Calculated properties

The Mn impurity on the (110) surface of cubic Mo in Im-3m ((5 4 -1) vicinal slab, no reconstruction, steps ∥ [1-11], terraces 11.5 Å across, 1 Mn/8.1 Å of step, Mn-for-Mo substitution in the surface layer at mid-terrace) was studied in r²SCAN+rVV10 on rescaled PBEsol geometries (remark: relaxed with another moment than this method's), where its Mn site moment, m(Mn) equals 3.6 Bohr magnetons.
Within r²SCAN+rVV10, rock salt ZnO with Sr on 25% of the cation sites (stress-free, one quasi-random Zn36Sr12O48 cell) (remark: not checked against measurements) is found to have an a-axis lattice parameter of 4.540 Å.
bixbyite In2O3 in Ia-3 was studied in HSE06 (partly with r²SCAN force constants) + 3- and 4-phonon and isotope scattering (remark: not checked against measurements), where its average phonon scattering rate at 0.5 THz and 300 K equals 2.1 ns⁻¹, its average phonon scattering rate at 1 THz and 300 K equals 14 ns⁻¹, its average phonon scattering rate at 1.5 THz and 300 K equals 31 ns⁻¹, its average phonon scattering rate at 2 THz and 300 K equals 56 ns⁻¹, its average phonon scattering rate at 3 THz and 300 K equals 120 ns⁻¹ and its average phonon scattering rate at 4 THz and 300 K equals 210 ns⁻¹.
Within HSE06 on r²SCAN geometries, an O atom (bonded to 1 In, 2 Ga and 1 Zn; 3.46 Å from the defect) at an O vacancy holding two H (charge +2; as one H on metal and a hydroxyl; the missing O was bonded to 1 In and 2 Ga; nearest metals Ga at 1.7 Å, In at 2.2 Å, Ga at 2.5 Å, Zn at 3.0 Å and Ga at 3.5 Å) in amorphous InGaZnO4 of low density (5.53 g/cm³) (remark: such values missed their lab check; a learned potential made the glass) is found to have a ¹⁷O quadrupole coupling constant (C_Q) of 2.39 MHz.